crystal & case & theory & remark & result \\
\hline
gas-phase dissociative ionization e⁻ + HfCpCl3 → HfCpCl2⁺ + Cl + 2 e⁻ & - & B2GP-PLYP-D3(BJ)//ωB97X-D3(BJ) & not checked against measurements & thermochemical threshold energy at 0 K 11.82 eV \\
amorphous Ta2O5 with 4.7 OH per nm², carrying the product of O-H* + MoO2Cl2 → O-MoO2Cl* + HCl & H2 adsorbed, 1.27 nm² cell & rev-vdW-DF2//r2SCAN+rVV10 & not checked against measurements; one patch of a glass that a learned potential made; the precursor's own reaction is doubtful; the reference surface relaxed to a lower form; the slab has a lower form & molecular adsorption energy (negative if bound) -0.08 eV \\
perovskite (BaZrO$_{3}$)_8 containing 6 substitutional Ca at Ba positions & single quasirandom supercell with P42mc symmetry at zero stress & DFT-LDA & not checked against measurements & computed band gap 3.66 eV \\
H-covered Ge(001)-2×1, strained by −1.5% in its plane & reaction H* + H* → H2(g) (recombinative desorption; both atoms leave one Ge atom) with both atoms from the first of two neighbouring top atoms that aren't dimerised (GeH-H and GeH-H), 2.48 nm² cell & RPBE//r2SCAN+rVV10 & not checked against measurements & reaction energy (to the separated products) 0.40 eV; reaction energy (to the adsorbed products, before desorption) 0.81 eV \\
PH surface species on a Mo$_{5}$Si$_{3}$(110) slab with silicon termination & - & r2SCAN+rVV10//rev-vdW-DF2 & the same calculation in rev-vdW-DF2 missed its lab check; some starts fell apart, so it may be short-lived & formation energy (against PH3(g) and H2(g)) -1.29 eV \\
the aqueous reaction H3PO4 + Sn(OH)3(OIn(OH)2(H2O)) → P(O)(OH)2(OIn(OH)2(H2O)) + Sn(OH)4 & undissociated molecules at 1 mol/L in pure water, no explicit solvent & r2SCAN-D4/SMD//B3LYP-D4 & checked against only a few measurements & Gibbs energy of reaction at 25 °C -43.3 kJ/mol \\
amorphous ternary oxide containing indium and zinc in a mole ratio of 1 to 1 & In atom (bonded to 6 O at 2.11 to 2.46 Å), no defects, quench #3 & r2SCAN meta-GGA & such values missed their lab check, which had only other elements; a learned potential made the glass & quadrupole coupling C_Q of ¹¹⁵In 220 MHz; field-gradient asymmetry η 0.57 \\
Pt adatom on freestanding monolayer 1T-HfS$_{2}$ & - & dielectric-dependent range-separated hybrid r2SCAN & such values missed their lab check & transition level above valence band (+2/+1) 0.38 eV; transition level below conduction band (+2/+1) 2.68 eV; transition level relative to the vacuum level (+2/+1) -7.12 eV; transition level above valence band (+1/0) 0.74 eV; transition level below conduction band (+1/0) 2.32 eV; transition level relative to the vacuum level (+1/0) -6.76 eV \\